Calculated properties

When the reaction P-O + HCl → P-Cl + H-O of one molecule with one P-O bond in Si28B6P4O75 glass (a borophosphosilicate with Si, B and P in the atomic proportions 14:3:2) (at one 1.58 Å bond picked for a low product, with the attacked P bonded to 4 O, and the leaving O to 1 P and 1 Si at an angle of 122° to the bond, in the product) is calculated with r2SCAN+rVV10 (remark: the glass is a bond-switching model; other bonds change too; the molecule splits at another bond first), the QTAIM charge of the attacked P center is 3.62 e, the q_Bader(leaving O) is -1.45 e, the q_Bader(Cl of the molecule) is -0.59 e and the atoms-in-molecules (AIM) net charge of the transferred hydrogen is 0.64 e.